First-principles data

We ran r2SCAN+rVV10 on the rubidium plutonium bromide Rb2PuBr6 (space group P4/mnc) and found that its minimum Pu–Br interatomic distance is 2.74 angstrom and its minimum Rb–Br interatomic distance is 3.54 angstrom.
We ran r2SCAN+rVV10 on the magnesium bromide MgBr6 (space group P-1) and found that its Br–Br nearest-neighbor distance is 2.39 angstrom and its minimum Mg–Br interatomic distance is 2.63 angstrom.
When the barium titanium oxide BaTiO3 (space group C2/c) is calculated with r2SCAN, the minimum Ti–O interatomic distance is 1.80 angstrom and the minimum Ba–O interatomic distance is 2.58 angstrom.
When the potassium mercury actinium fluoride K2HgAcF8 (space group P-1) is calculated with r2SCAN, the minimum Hg–F interatomic distance is 2.06 angstrom, the minimum Ac–F interatomic distance is 2.43 angstrom and the minimum K–F interatomic distance is 2.60 angstrom.
We ran r2SCAN on PuAuAs2 (space group P4/nmm) and found that its minimum Au–As interatomic distance is 2.78 angstrom, its As–As nearest-neighbor distance is 2.88 angstrom and its minimum Pu–As interatomic distance is 2.99 angstrom.
We ran r2SCAN on LaAu10Al2 intermetallic (space group Fmmm) and found that its minimum Au–Al interatomic distance is 2.67 angstrom, its Au–Au nearest-neighbor distance is 2.77 angstrom and its minimum La–Au interatomic distance is 3.12 angstrom.
When the sodium thallium osmium oxide Na3Tl3OsO8 (space group C2/m) is calculated with r2SCAN, the minimum Os–O interatomic distance is 1.89 angstrom, the minimum Tl–O interatomic distance is 2.12 angstrom and the minimum Na–O interatomic distance is 2.36 angstrom.
When Sr5Cr2N6 (space group C2/c) is calculated with r2SCAN, the minimum Cr–N interatomic distance is 1.76 angstrom and the minimum Sr–N interatomic distance is 2.52 angstrom.
We ran r2SCAN on Sc2Rh intermetallic (space group Fddd) and found that its minimum Sc–Rh interatomic distance is 2.66 angstrom.
We ran r2SCAN+rVV10 on KAg2AsSe3S (space group Cm) and found that its minimum As–S interatomic distance is 2.19 angstrom, its minimum As–Se interatomic distance is 2.34 angstrom, its minimum Ag–S interatomic distance is 2.55 angstrom and its minimum K–S interatomic distance is 3.19 angstrom.
We ran r2SCAN on the strontium niobium oxide SrNbO3 (space group Imma) and found that its minimum Nb–O interatomic distance is 2.02 angstrom and its minimum Sr–O interatomic distance is 2.63 angstrom.
When MgCoSi2 (space group Cmcm) is calculated with r2SCAN, the minimum Co–Si interatomic distance is 2.33 angstrom and the minimum Mg–Co interatomic distance is 2.48 angstrom.
We ran r2SCAN on Nd3Tb(PO4)4 (space group Cm) and found that its minimum P–O interatomic distance is 1.54 angstrom, its minimum Tb–O interatomic distance is 2.35 angstrom and its minimum Nd–O interatomic distance is 2.39 angstrom.
When the thallium lead indium bromide Tl2PbIn2Br6 (space group C2/m) is calculated with r2SCAN+rVV10, the minimum Pb–Br interatomic distance is 3.01 angstrom, the minimum In–Br interatomic distance is 3.16 angstrom and the minimum Tl–Br interatomic distance is 3.23 angstrom.
We ran r2SCAN+rVV10 on the silver copper selenide AgCuSe (space group Cm) and found that its minimum Cu–Se interatomic distance is 2.29 angstrom, its minimum Ag–Se interatomic distance is 2.63 angstrom and its minimum Ag–Cu interatomic distance is 2.71 angstrom.
We ran r2SCAN+rVV10 on In2NpCl6 (space group P42/mnm) and found that its minimum Np–Cl interatomic distance is 2.61 angstrom and its minimum In–Cl interatomic distance is 3.07 angstrom.
We ran r2SCAN on Mg17Al11Sn intermetallic (space group Cm) and found that its Al–Al nearest-neighbor distance is 2.67 angstrom, its minimum Al–Sn interatomic distance is 2.80 angstrom, its minimum Mg–Al interatomic distance is 2.85 angstrom and its Mg–Mg nearest-neighbor distance is 3.00 angstrom.
When the lithium lanthanum rhodium oxide LiLa4RhO8 (space group Cmmm) is calculated with r2SCAN, the minimum Rh–O interatomic distance is 1.97 angstrom, the minimum Li–O interatomic distance is 2.08 angstrom and the minimum La–O interatomic distance is 2.38 angstrom.
When SrSn4 intermetallic (space group Cmcm) is calculated with r2SCAN, the Sn–Sn nearest-neighbor distance is 2.90 angstrom and the minimum Sr–Sn interatomic distance is 3.46 angstrom.
When BaFe2AmO5 (space group P4/mmm) is calculated with r2SCAN+U, the minimum Fe–O interatomic distance is 2.01 angstrom, the minimum Am–O interatomic distance is 2.47 angstrom and the minimum Ba–O interatomic distance is 2.80 angstrom.
When Cr4GaC2P (space group P-6m2) is calculated with r2SCAN, the minimum Cr–C interatomic distance is 2.00 angstrom, the minimum Cr–P interatomic distance is 2.41 angstrom and the minimum Cr–Ga interatomic distance is 2.71 angstrom.
When FePd2Cu2 intermetallic (space group C2/m) is calculated with r2SCAN, the Cu–Cu nearest-neighbor distance is 2.57 angstrom and the minimum Fe–Pd interatomic distance is 2.57 angstrom.
When Co3NiRh4 intermetallic (space group I4/mmm) is calculated with r2SCAN, the minimum Co–Rh interatomic distance is 2.58 angstrom and the minimum Ni–Rh interatomic distance is 2.58 angstrom.
When Ti2CoIr intermetallic (space group Fm-3m) is calculated with r2SCAN, the minimum Ti–Co interatomic distance is 2.64 angstrom and the minimum Ti–Ir interatomic distance is 2.64 angstrom.